Compound, Case, Theory, Remark, Result
SiICH₃* → CH₃* + SiI* on Si-terminated PtSi(011) (b < a < c), -, optB88-vdW//rev-vdW-DF2, the same calculation in rev-vdW-DF2 missed its lab check, activation barrier relative to the adsorbed reactant 1.19 eV
surface reaction CH₃C(CH₂)NH_ads → CH₃C(CH₂)N_ads + H_ads on single-crystal Cu(111), -, r2SCAN+rVV10//rev-vdW-DF2, the same calculation in rev-vdW-DF2 missed its lab check, activation barrier relative to the adsorbed reactant 1.62 eV
surface reaction SiHCl₂_ads → SiCl₂_ads + H_ads on single-crystal Ir(111), -, r2SCAN+rVV10//rev-vdW-DF2, the same calculation in rev-vdW-DF2 missed its lab check; the saddle is mainly another motion than the bond's breaking, activation barrier relative to the adsorbed reactant 0.10 eV
"*SiCl₃I → *SiCl₂I + *Cl on t-MoSi₂(112) (tetragonal phase, Si-terminated)", -, r2SCAN+rVV10//rev-vdW-DF2, the same calculation in rev-vdW-DF2 missed its lab check, activation barrier relative to the adsorbed reactant 0.89 eV; energy of the activated complex relative to the reactant in the gas phase 0.36 eV
surface reaction CHCO_ads → CH_ads + CO_ads over Ni(111), -, rev-vdW-DF2, this method missed its lab check, activation barrier relative to the adsorbed reactant 0.31 eV
reaction chain-C6* → CCCCC* + C* on Al/Ni-terminated NiAl(110), chain-C6: a chain of bare carbon atoms, optB88-vdW//rev-vdW-DF2, the same calculation in rev-vdW-DF2 missed its lab check, activation barrier relative to the adsorbed reactant 1.44 eV
conversion of surface-bound Si₂H₆ to surface-bound SiH₃SiH₂ and one H adatom on Rh(111) with acac preadsorbed at an areal density of 1.9 nm⁻², "1.57 nm² cell, acac: acetylacetonate", optB88-vdW//rev-vdW-DF2, "the same calculation in rev-vdW-DF2 missed its lab check on clean surfaces' barriers; an adsorbed state may be short-lived; only a state on top of the layer, and a chemisorbed one may have been missed; it may split as it lands; the saddle is mainly another motion than the bond's breaking", activation barrier relative to the adsorbed reactant 0.43 eV
surface reaction AlBrI₃* → AlI₃* + Br* on the Al-terminated γ-TiAl(110) surface, -, RPBE//rev-vdW-DF2, a reactant or product has no intact minimum, activation barrier relative to the adsorbed reactant 0.42 eV
the reaction H2O* → OH* + H* on Mo(110) precovered with 2.7 CH2CHCH2 per nm², 1.12 nm² cell, rev-vdW-DF2, this method missed its lab check on clean surfaces' barriers, activation barrier relative to the adsorbed reactant 0.33 eV; reverse reaction barrier with respect to separately adsorbed products 1.72 eV; difference in gas-referenced transition-state energy between the covered and clean surfaces (covered − clean) 0.10 eV
elementary step SiCl₂N(C(CH₃)(NCH₃))(CH₃)* → SiCl₂* + Me-amd* over Si-terminated IrSi(011) in the b < a < c setting, "Me-amd: N,N'-dimethylacetamidinate", rev-vdW-DF2, this method missed its lab check, activation barrier relative to the adsorbed reactant 0.57 eV
surface reaction CCCH₂CH(O)O_ads → CCCH₂CHO_ads + O_ads on single-crystal W(110), -, optB88-vdW//rev-vdW-DF2, the same calculation in rev-vdW-DF2 missed its lab check, activation barrier relative to the adsorbed reactant 0.50 eV
bond-breaking step that turns adsorbed SiH₃CH₂CHCH₂ into adsorbed SiH₂CH₂CHCH₂ plus hydrogen adatom on Ni/Si-terminated NiSi(111), -, rev-vdW-DF2, this method missed its lab check, activation barrier relative to the adsorbed reactant 0.19 eV; energy of the activated complex relative to the reactant in the gas phase -1.54 eV
elementary step SiClCH₃* + * → SiCH₃* + Cl* on TaSi₂(101̄2) with Si termination, -, rev-vdW-DF2, this method missed its lab check, activation barrier relative to the adsorbed reactant 0.30 eV
the reaction CHCHCC* → CCHCC* + H* on Al/Co-terminated CoAl(110), -, rev-vdW-DF2, this method missed its lab check, activation barrier relative to the adsorbed reactant 0.55 eV
the reaction Ru(dmbd)(CO)3* → Ru(dmbd)(CO)2* + CO* on Ru(0001), "dmbd: 2,3-dimethylbutadiene", rev-vdW-DF2, this method missed its lab check; a ligand is bound by another atom than usual, activation barrier relative to the adsorbed reactant 0.20 eV
surface reaction CHC_ads → C2_ads + H_ads on single-crystal Pt(111), -, RPBE//rev-vdW-DF2, -, activation barrier relative to the adsorbed reactant 1.62 eV
SiH₃SiH₂SiH₂(ads) → SiH₃SiH₂(ads) + SiH₂(ads) on Si-terminated t-WSi₂(112), -, rev-vdW-DF2, this method missed its lab check, activation barrier relative to the adsorbed reactant 0.67 eV
cyclo[CH(SiI₂)CHCHCHCH](ad) → C5H5(ad) + SiI₂(ad) step on the Si termination of C49-TiSi₂(021) (unit cell with a < c < b), -, rev-vdW-DF2, this method missed its lab check, activation barrier relative to the adsorbed reactant 1.29 eV
the reaction CH3F* → CH3* + F* on Co/Si-terminated CoSi(100), -, r2SCAN+rVV10//rev-vdW-DF2, the same calculation in rev-vdW-DF2 missed its lab check; the slab's lower magnetic state isn't used, activation barrier relative to the adsorbed reactant 0.93 eV; energy of the activated complex relative to the reactant in the gas phase 0.44 eV
formation of Mo(HI)(NH)I* from Mo(NH₂)I₂* on the Mo/N-terminated (001) surface of β-Mo₂N, -, RPBE//rev-vdW-DF2, "the program warned about an electronic state; the barrier may be far too high, as the path may not begin at the reactant's lowest pose; only an estimate, as no saddle converged", activation barrier relative to the adsorbed reactant 2.65 eV
elementary step Al(CH₃)Br₂* + * → Al(CH₃)Br* + Br* on Al₃Ti(110) with Al termination, -, RPBE//rev-vdW-DF2, -, activation barrier relative to the adsorbed reactant 0.13 eV; energy of the activated complex relative to the reactant in the gas phase -0.86 eV
reaction AlCpI* → AlI* + (Cp)* on Al-terminated θ-CuAl2(001), -, rev-vdW-DF2, this method missed its lab check, activation barrier relative to the adsorbed reactant 0.23 eV
the reaction CH3CH2CH3* → CH3CH2CH2* + H* on Ni-terminated δ-Ni2Si(100) (axes b < a < c), -, optB88-vdW//rev-vdW-DF2, the same calculation in rev-vdW-DF2 missed its lab check, activation barrier relative to the adsorbed reactant 0.92 eV; energy of the activated complex relative to the reactant in the gas phase 0.34 eV
reaction Zr(N(CH3)2)2(Cp)* → Zr(N(CH3)2)2* + (Cp)* on Si-terminated ZrSi2(021) (axes c < a < b), -, r2SCAN+rVV10//rev-vdW-DF2, "the same calculation in rev-vdW-DF2 missed its lab check; the saddle has no imaginary mode on a rigid slab; the barrier may be far too high, as the path may not begin at the reactant's lowest pose; DFT didn't follow the whole path", activation barrier relative to the adsorbed reactant 1.90 eV